{"formula": "LiTiO2", "sg": "Fddd", "xc": "r²SCAN+U shifted to the HSE06 gap", "calculated onset above band gap [eV]": 0.65, "onset of direct absorption at 10 per μm [eV]": 1.93, "direct absorption at 589 nm [per μm]": 19, "efficiency of an ideal solar cell 0.5 μm thick by direct absorption [%]": 17.2}
{"formula": "K2CuSb", "sg": "No. 63", "xc": "r²SCAN+rVV10 shifted to the HSE06 gap", "calculated onset above band gap [eV]": 0.47, "onset of direct absorption at 10 per μm [eV]": 2.53, "direct absorption at 589 nm [per μm]": 0.52, "efficiency of an ideal solar cell 0.5 μm thick by direct absorption [%]": 15.3}
{"formula": "Rb2AuBr2Cl2", "sg": "No. 2", "xc": "r²SCAN+rVV10 shifted to the HSE06 gap", "calculated onset above band gap [eV]": 0.04, "onset of direct absorption at 10 per μm [eV]": 1.60, "direct absorption at 589 nm [per μm]": 0.00, "efficiency of an ideal solar cell 0.5 μm thick by direct absorption [%]": 9.5}
{"formula": "BiAlO3", "sg": "No. 140", "xc": "r²SCAN shifted to the HSE06 gap with spin–orbit coupling", "calculated onset above band gap [eV]": 0.04, "onset of direct absorption at 10 per μm [eV]": 3.29, "direct absorption at 589 nm [per μm]": 0.00, "efficiency of an ideal solar cell 0.5 μm thick by direct absorption [%]": 16.7}
{"formula": "ZnV3(P2O7)2", "sg": "No. 14", "xc": "r²SCAN+U shifted to the HSE06 gap", "calculated onset above band gap [eV]": 0.63, "onset of direct absorption at 10 per μm [eV]": 5.13, "direct absorption at 589 nm [per μm]": 0.00, "efficiency of an ideal solar cell 0.5 μm thick by direct absorption [%]": 3.0}
{"formula": "PbWO4I", "sg": "No. 12", "xc": "r²SCAN+rVV10 shifted to the HSE06 gap", "calculated onset above band gap [eV]": 0.21, "onset of direct absorption at 10 per μm [eV]": 2.93, "direct absorption at 589 nm [per μm]": 0.00, "efficiency of an ideal solar cell 0.5 μm thick by direct absorption [%]": 13.6}
{"formula": "DyAgTe2", "sg": "No. 113", "xc": "r²SCAN+rVV10 shifted to the HSE06 gap", "remark": "4f levels left out", "calculated onset above band gap [eV]": 0.50, "onset of direct absorption at 10 per μm [eV]": 2.54, "direct absorption at 589 nm [per μm]": 2.8, "efficiency of an ideal solar cell 0.5 μm thick by direct absorption [%]": 19.5}
{"formula": "LiV2F10·2H2O", "sg": "P1", "xc": "r²SCAN+U+rVV10 shifted to the HSE06 gap", "calculated onset above band gap [eV]": 0.10, "onset of direct absorption at 10 per μm [eV]": 5.50, "direct absorption at 589 nm [per μm]": 1.3, "efficiency of an ideal solar cell 0.5 μm thick by direct absorption [%]": 5.1}
{"formula": "SrPdCr2O8", "sg": "No. 147", "xc": "r²SCAN shifted to the HSE06 gap", "calculated onset above band gap [eV]": 0.39, "onset of direct absorption at 10 per μm [eV]": 3.03, "direct absorption at 589 nm [per μm]": 0.00, "efficiency of an ideal solar cell 0.5 μm thick by direct absorption [%]": 5.0}
{"formula": "AcFe2PaO8", "sg": "No. 119", "xc": "r²SCAN+U shifted to the HSE06 gap", "calculated onset above band gap [eV]": 0.37, "onset of direct absorption at 10 per μm [eV]": 2.45, "direct absorption at 589 nm [per μm]": 0.00, "efficiency of an ideal solar cell 0.5 μm thick by direct absorption [%]": 13.8}
{"formula": "AgBi2SbS5", "sg": "No. 36", "xc": "r²SCAN+rVV10 shifted to the HSE06 gap", "calculated onset above band gap [eV]": 0.11, "onset of direct absorption at 10 per μm [eV]": 2.20, "direct absorption at 589 nm [per μm]": 8.3, "efficiency of an ideal solar cell 0.5 μm thick by direct absorption [%]": 28.3}
{"formula": "Li2Sr4Cd3P6", "sg": "No. 63", "xc": "r²SCAN shifted to the HSE06 gap", "calculated onset above band gap [eV]": 0.37, "onset of direct absorption at 10 per μm [eV]": 2.39, "direct absorption at 589 nm [per μm]": 6.1, "efficiency of an ideal solar cell 0.5 μm thick by direct absorption [%]": 22.0}
{"formula": "Cs2Cu2TiSe4", "sg": "No. 132", "xc": "r²SCAN+rVV10 shifted to the HSE06 gap", "calculated onset above band gap [eV]": 0.49, "onset of direct absorption at 10 per μm [eV]": 3.05, "direct absorption at 589 nm [per μm]": 0.00, "efficiency of an ideal solar cell 0.5 μm thick by direct absorption [%]": 6.7}
{"formula": "CuInGeS4", "sg": "No. 82", "xc": "r²SCAN shifted to the HSE06 gap", "calculated onset above band gap [eV]": 0.03, "onset of direct absorption at 10 per μm [eV]": 3.19, "direct absorption at 589 nm [per μm]": 0.00, "efficiency of an ideal solar cell 0.5 μm thick by direct absorption [%]": 13.3}
{"formula": "RbEuBi", "sg": "No. 129", "xc": "r²SCAN+rVV10 shifted to the HSE06 gap", "calculated onset above band gap [eV]": 0.08, "onset of direct absorption at 10 per μm [eV]": 1.56, "direct absorption at 589 nm [per μm]": 7.1, "efficiency of an ideal solar cell 0.5 μm thick by direct absorption [%]": 30.6}
{"formula": "C8H5NO2", "sg": "No. 2", "xc": "r²SCAN+rVV10 shifted to the HSE06 gap", "calculated onset above band gap [eV]": 0.10, "onset of direct absorption at 10 per μm [eV]": 3.26, "direct absorption at 589 nm [per μm]": 0.00, "efficiency of an ideal solar cell 0.5 μm thick by direct absorption [%]": 2.9}
{"formula": "ZnTe", "sg": "No. 164", "xc": "r²SCAN shifted to the HSE06 gap with spin–orbit coupling", "calculated onset above band gap [eV]": 0.91, "onset of direct absorption at 10 per μm [eV]": 3.04, "direct absorption at 589 nm [per μm]": 0.20, "efficiency of an ideal solar cell 0.5 μm thick by direct absorption [%]": 10.9}
{"formula": "Mg2PaNpO8", "sg": "No. 65", "xc": "r²SCAN shifted to the HSE06 gap", "calculated onset above band gap [eV]": 0.15, "onset of direct absorption at 10 per μm [eV]": 3.81, "direct absorption at 589 nm [per μm]": 0.00, "efficiency of an ideal solar cell 0.5 μm thick by direct absorption [%]": 8.0}
{"formula": "SrSnS3", "sg": "No. 63", "xc": "r²SCAN shifted to the HSE06 gap", "calculated onset above band gap [eV]": 0.34, "onset of direct absorption at 10 per μm [eV]": 2.52, "direct absorption at 589 nm [per μm]": 3.9, "efficiency of an ideal solar cell 0.5 μm thick by direct absorption [%]": 24.3}
{"formula": "Ba5IrBr5", "sg": "C2/m", "xc": "r²SCAN+rVV10 shifted to the HSE06 gap", "calculated onset above band gap [eV]": 0.11, "onset of direct absorption at 10 per μm [eV]": 0.87, "direct absorption at 589 nm [per μm]": 9.9, "efficiency of an ideal solar cell 0.5 μm thick by direct absorption [%]": 14.6}
{"formula": "Fr4OsO4", "sg": "No. 87", "xc": "r²SCAN+rVV10 shifted to the HSE06 gap", "calculated onset above band gap [eV]": 0.67, "onset of direct absorption at 10 per μm [eV]": 2.88, "direct absorption at 589 nm [per μm]": 0.00, "efficiency of an ideal solar cell 0.5 μm thick by direct absorption [%]": 3.3}
{"formula": "YIn2IO8", "sg": "Cmmm", "xc": "r²SCAN shifted to the HSE06 gap", "calculated onset above band gap [eV]": 1.05, "onset of direct absorption at 10 per μm [eV]": 4.06, "direct absorption at 589 nm [per μm]": 0.70, "efficiency of an ideal solar cell 0.5 μm thick by direct absorption [%]": 12.7}
{"formula": "InTi2I6", "sg": "No. 5", "xc": "r²SCAN+U+rVV10 shifted to the HSE06 gap", "calculated onset above band gap [eV]": 0.12, "onset of direct absorption at 10 per μm [eV]": 2.51, "direct absorption at 589 nm [per μm]": 5.1, "efficiency of an ideal solar cell 0.5 μm thick by direct absorption [%]": 23.9}
{"formula": "YBiO4", "sg": "No. 13", "xc": "r²SCAN shifted to the HSE06 gap", "calculated onset above band gap [eV]": 0.11, "onset of direct absorption at 10 per μm [eV]": 2.96, "direct absorption at 589 nm [per μm]": 0.00, "efficiency of an ideal solar cell 0.5 μm thick by direct absorption [%]": 15.6}